Computed values

1. silicon, N–C defect pair (NSi–CSi), charge 0, spin 1/2, about C3v symmetry, nucleus: Si with 4 Si at 2.35 to 2.38 Å, 3.38 Å from the atom with the most spin, mean of 3 alike: DD-PBE0 on HSE06 geometries (remark: sensitive to the k-mesh; rough, as it's sensitive to the k-mesh; the isotropic part lacks core polarization) isotropic HFCC of ²⁹Si -26.3 MHz, anisotropic HF interaction constant b for ²⁹Si (defined by A∥ = a + 2b) -6.58 MHz